At the RPBE on r2SCAN+rVV10 geometries level, a polar orthorhombic Hf0.5Zr0.5O2(111) thin film (space group Pca2_1) with platinum (111) top and bottom electrodes shorted together (6 cation planes thick, ordered alloy, fcc Pt strained to fit the film, abrupt single-domain model, polarization counted from cubic fluorite, polarized from bottom to top, with one O vacancy in the outermost layer at the bottom interface, one per 45 Å², neutral cell) (remark: not checked against measurements; an electrode reconstructed) shows a vacancy formation energy (relative to O2 at 0 K, uncorrected) of 2.00 eV.
At the LDA on r2SCAN+rVV10 geometries level, the TiN/o-Hf0.5Zr0.5O2/TiN stack in short circuit ((001)-oriented Pca2_1 film, Ti-terminated (111) electrodes) (8 cation planes thick, ordered alloy, rock-salt TiN strained to fit the film, abrupt single-domain model, polarization counted from cubic fluorite, polarized from bottom to top, with one O vacancy between cation planes 6 and 7 from the bottom, on a site that is fourfold in the bulk, one per 79 Å², neutral cell) (remark: not checked against measurements; the film became distorted at an interface) shows a vacancy formation energy (relative to O2 at 0 K, uncorrected) of 6.34 eV.
At the RPBE on r2SCAN+rVV10 geometries level, (001)-oriented polar orthorhombic Hf0.5Zr0.5O2 (space group Pca2_1) between short-circuited (110)-oriented molybdenum electrodes (8 cation planes thick, ordered alloy, bcc Mo strained to fit the film, abrupt single-domain model, polarization counted from cubic fluorite, polarized from bottom to top, with one O vacancy between cation planes 5 and 6 from the bottom, on a site that is threefold in the bulk, one per 79 Å², neutral cell) (remark: not checked against measurements; the defect is spread over several sites) shows a vacancy formation energy (relative to O2 at 0 K, uncorrected) of 5.53 eV.
At the r2SCAN+rVV10 level, (111)-oriented polar orthorhombic Hf0.5Zr0.5O2 (space group Pca2_1) between short-circuited (0001)-oriented ruthenium electrodes (6 cation planes thick, ordered alloy, hcp Ru strained to fit the film, abrupt single-domain model, polarization counted from cubic fluorite, polarized from bottom to top, with one O vacancy just above cation plane 1 from the bottom (by its place in the cubic fluorite), on a site that is fourfold in the bulk, one per 45 Å², neutral cell) (remark: not checked against measurements) shows a vacancy formation energy (relative to O2 at 0 K, uncorrected) of 5.00 eV, a number of electrons that the defect gives the bottom electrode's own atoms (Bader) of 0.81 and a number of electrons that the defect gives the top electrode's own atoms (Bader) of 0.04.
According to LDA on r2SCAN+rVV10 geometries, a RhAl/Hf0.5Zr0.5O2/RhAl capacitor (polar Pca2_1 (001) film, (110) electrodes, short-circuited) (8 cation planes thick, ordered alloy, CsCl-type RhAl strained to fit the film, abrupt single-domain model, polarization counted from cubic fluorite, polarized from bottom to top, with one O vacancy in the outermost layer at the bottom interface, one per 79 Å², neutral cell) (remark: not checked against measurements) has a vacancy formation energy (relative to O2 at 0 K, uncorrected) of 3.62 eV.